Compound  Symmetry  System  Theory  Remark  Surface energy [J/m²]
(103)-oriented ScZr2N2 surface  Immm  -  DFT (r2SCAN)  -  1.45
(110)-oriented Zn2VO4 surface  Imma  -  DFT (r2SCAN)  -  0.96
HgZn7Te8O32  C2  (021) surface  DFT (r2SCAN)  -  0.74
(001)-oriented Sc4CoNi2 surface  I4/mmm  -  DFT (r2SCAN)  -  1.00
(11-20)-oriented BaMg6Zn4 surface  P-6m2  -  DFT (r2SCAN)  -  0.77
(131)-oriented MnPd2 surface  Cmmm  -  DFT (r2SCAN)  -  1.50
YIr2Si  P63/mmc  (10-12) surface  r2SCAN+rVV10  -  2.20
(001)-oriented Li2SrGeS4 surface  I-42m  -  DFT (r2SCAN)  -  0.58
(001)-oriented In7GaSe20 surface  Cm  -  r2SCAN+rVV10  -  0.25
GaSnS3  P-31m  (21-30) surface  r2SCAN+rVV10  perhaps lowered by a distortion  0.14
(001)-oriented La2InO2 surface  I4/mmm  -  DFT (r2SCAN)  may be polar  0.93
GeSb2Te4  R3m  (10-17) surface  r2SCAN+rVV10  may be polar  0.40
MnMoO4  P-1  (1-10) surface  r2SCAN+U  -  0.36
CuIn3Se5  P1  (01-1) surface  r2SCAN+rVV10  -  0.58
(01-15)-oriented Sc3SbTe2 surface  R-3m  -  DFT-PBEsol  -  0.78
(110)-oriented ZrAl2 surface  Fd-3m  -  DFT (r2SCAN)  -  1.78
(110)-oriented HfZrTi2As2 surface  I4mm  -  DFT (r2SCAN)  -  1.84
(010)-oriented orthorhombic ZnGeN2 surface  Pna21  -  DFT (r2SCAN)  -  1.87
(110)-oriented Sr4PbAs4 surface  P-43n  -  r2SCAN+rVV10  -  0.89
(001)-oriented W2Be surface  I4/mcm  -  DFT (r2SCAN)  -  3.71
(001)-oriented HgCdPI surface  Pmma  -  r2SCAN+rVV10  -  0.19
Zr3GaC  Cmcm  (150) surface  DFT-PBEsol  -  2.05
(11-21)-oriented ThRhAl surface  P-62m  -  DFT (r2SCAN)  -  1.40
(001)-oriented Cs2Pd3S4 surface  Fmmm  -  DFT (r2SCAN)  -  0.07